formula	symmetry	system	theory	remark	result
Pt in place of one Si atom 2.1 Å below the Ru/Si-terminated CsCl-type RuSi(110) surface	-	-	r2SCAN+rVV10 on rescaled rev-vdW-DF2 geometries	the same calculation in rev-vdW-DF2 missed its lab check on pure metals	substitutional formation energy E_form (Pt supplied by solid platinum, Si removed to solid silicon) 2.51 eV; segregation energy E_seg with respect to the same type of site at a depth of 4.2 Å (negative if this site is favoured) -0.26 eV
gas-phase reaction TiI4 + H2S → TiI3(SH) + HI	-	-	PBE0-D3(BJ)	not checked against measurements; the barrier from the reactants' complex may be much higher	H_TS − ΣH(separated reactants) at 298 K, one step 66.1 kJ mol⁻¹; entropy of activation at 298 K and 1 bar (elementary step, from separated reactants) -130 J/(mol K)
a (110) superlattice of rutile TiO2 and ZrO2	-	3 and 1 cation planes in turn, stress-free, space group Pm	HSE06 on r2SCAN+rVV10 geometries	not checked against measurements; the rutile cell can't hold a distortion that may lower it; functionals give different space groups	theoretical band-gap energy 3.73 eV
clean copper (111) surface	-	hydridodimethylaluminium adsorbed, 0.88 nm² cell	r2SCAN+rVV10	-	shortest Al–Cu distance between the molecule and the surface (Al in the molecule, Cu in the surface) 2.50 angstrom; shortest H–Cu distance between the molecule and the surface (H in the molecule, Cu in the surface) 1.59 angstrom; largest relative Al–H bond length change (elongation) in the adsorbed molecule 15 %; q_Bader of the adsorbed molecule 0.22 e
Zn2SnO4	P4122	substitutional indium impurity at the zinc site (InZn), on the 4a site with 6 O neighbours at a mean 2.13 Å	DD-RSH-CAM + a hydrogenic model with r2SCAN's band mass	the host's gap may be too wide; this method missed its lab check	charge-state transition level (+/0) referenced to the VBM 4.75 eV; charge-state transition level (+/0) under the CBM 0.03 eV
the gas-phase dissociation AlHFCl → AlHF + Cl	-	-	ωB97M-V//ωB97X-D3(BJ)	not checked against measurements	bond dissociation energy at 0 K 5.16 eV
amorphous InGaZnO4 of low density (5.24 g/cm³)	-	In atom (bonded to 5 O; 3.09 Å from the defect) at interstitial H (charge -1; as H on metal; nearest metals Zn at 1.6 Å, Zn at 2.6 Å, Ga at 2.7 Å, Zn at 3.1 Å and In at 3.1 Å)	HSE06 on r2SCAN geometries	such values missed their lab check, which had only other elements; a learned potential made the glass; usually not the lowest form at this charge	C_Q(¹¹⁵In) 174 MHz
reaction MoH2Cp2* → MoH2(cyclo[CCHCHCHCH])(Cp)* + H* on Mo(321)	-	-	rev-vdW-DF2	this method missed its lab check; it probably has a faster way to split	E_TS − E_IS, with the adsorbed reactant as initial state 0.39 eV; TS energy vs. gas-phase reactant -4.17 eV
gaseous Fe(CO)3(NMe3)	-	name: tricarbonyl(trimethylamine)iron	PBE0-D3(BJ)//ωB97X-D3(BJ)	not checked against measurements	vertical ionization energy 6.84 eV; VEA 0.20 eV; adiabatic electron affinity 0.71 eV; anion vertical detachment energy 1.21 eV
O* + H2* → H* + OH* on Ru(0001)	-	-	harmonic transition-state theory on RPBE//rev-vdW-DF2	-	lg(k_f/s⁻¹) at 200 °C, site-normalised, unit coverages 1.5; lg(k_f/s⁻¹) at 300 °C, site-normalised, unit coverages 3.4; lg(k_f/s⁻¹) at 400 °C, site-normalised, unit coverages 4.8; log10 of the reverse rate constant in s⁻¹ at 300 °C, per site at unit coverages 4.5
adsorbate-free Ir(111)	-	Cl atom (bonded to Ga) of intact adsorbed GaCl3, coverage 0.98 per nm²	r2SCAN on r2SCAN+rVV10 geometries	at best metastable, as a reacted form is lower; a charge-transfer final state, so the main line may lie higher	net Bader charge of the core-ionized chlorine atom, core-hole charge included 0.07 e; increase in the adsorbate's Bader electron population with the core hole (an overestimate of the charge transfer) 0.67
gaseous InH2(NMe3)	-	name: dihydrido(trimethylamine)indium	CCSD(T)//ωB97X-D3(BJ)	not checked against measurements	vertical ionization energy 6.34 eV; adiabatic ionization potential 5.42 eV; VEA 0.33 eV; adiabatic electron affinity 0.88 eV; anion vertical detachment energy 1.32 eV
splitting of adsorbed CHNH2 into adsorbed CNH2 and one hydrogen adatom on the nitrogen-terminated (10-11) plane of epsilon-phase TaN	-	-	optB88-vdW//rev-vdW-DF2	the same calculation in rev-vdW-DF2 missed its lab check	E_TS − E_IS, with the adsorbed reactant as initial state 0.98 eV
additional O atom in a-Ta4N5	-	in one cell, at the highest saddle of the easiest endless path, with nearby atoms Ta 1.99, Ta 2.04, Ta 2.18, Ta 2.34 Å away, without zero-point energy	RPBE on rescaled r2SCAN geometries	not checked against measurements; a lower path may have been missed; for H in metallic glasses such barriers are mostly above the measured ones; a learned potential made the glass	activation energy Q_p for permeation from gaseous triplet O2 on a per-atom basis -0.38 eV
hydroxylated monoclinic HfO2(-111), with 2.3 terminal OH and 2.3 bridging OH per nm²	-	O atom (in C5HF6O2; bonded to C, and to Hf of the surface; one of 2 alike) of reacted hexafluoroacetylacetone (enol) (split into C5HF6O2 (on Hf) and H (on O)), coverage 0.76 per nm²	r2SCAN ΔSCF on r2SCAN+rVV10 geometries	not checked against measurements; other products may be lower	core-level O 1s binding-energy shift (relative to O bonded to C in gaseous Hhfac) -1.68 eV; initial-state part of the O 1s shift (relative to O bonded to C in gaseous Hhfac) -0.33 eV; final-state (screening) part of the O 1s shift (relative to O bonded to C in gaseous Hhfac) -1.35 eV
shorted KNbO3-based FeCAP (P4mm phase, (001) orientation) with Au(001) electrodes	-	17 cation planes thick, ending in NbO2, fcc Au strained to fit the film, abrupt single-domain model	RPBE on r2SCAN+rVV10 geometries	the same calculation in HSE06 missed its lab check; sensitive to the k-mesh; carriers spilled into the film in r2SCAN+rVV10, so barriers and fields reflect a pinned band edge, not the interface	electron barrier height for polarization directed away from the interface -0.32 eV; electron barrier Φ_e at the interface with positive bound polarization charge -0.35 eV; hole barrier height for polarization directed away from the interface 1.95 eV; hole Schottky barrier height with polarization pointing toward the interface 1.98 eV